First-principles data

Compound	Space group	System	expt.	Functional	Remark	Result
rhombohedral CoPdGe₂Si₂	R3̄m, no. 166	-	-	SevenNet-l3i5 (machine-learned potential)	-	elastic constant C44 15.44 GPa
wurtzite indium phosphide	P6₃mc, no. 186	uniaxial [0001] strain of -1%	unstrained InP (zincblende, F-43m): static permittivity 12.61 (from oscillator fit, infrared reflectance)	r²SCAN+D4	doubtful	static dielectric constant 12
Ag3CuNi2Sn2	P-4m2	+0.8% biaxial strain in the (001) plane	-	PBEsol	-	computed band gap 0.0 eV
LiAgF2	R-3m	-2% uniaxial strain along [1-100]	-	PBE0@PBE	-	computed smallest direct gap 5.640 eV
ZrRuSi	P-62m	+2.25% shear strain between [1-100] and [11-20]	-	PBEsol	-	density of states within about 0.2 eV of the Fermi level 0.444 states/eV per atom; energy relative to the unstrained cell 2.890 meV/atom; shear stress 2.603 GPa
monoclinic AgIn	C2/m, no. 12	+3% equibiaxial strain in (001)	-	r²SCAN	-	longest distance from In to its first shell of neighbours 3.195 Å; strain normal to the (001) plane -2.741 %
orthorhombic Sb₃O₇F	Cmmm, no. 65	+2% equibiaxial strain in (010)	-	PET-OMat-S (machine-learned potential)	-	volume 13 Å³ per atom
tetragonal PrNi₂B₂C	I4/mmm, no. 139	-1.2% equibiaxial strain in (110)	-	PBEsol	doubtful: the cells may be in different spin or electronic states, so their differences needn't come from the stated change	density of states within about 0.2 eV of the Fermi level 1.547 states/eV per atom; spin polarisation near the Fermi level 71.42 %; largest spin moment on one atom 1.724 μB; energy relative to the unstrained cell 2.339 meV/atom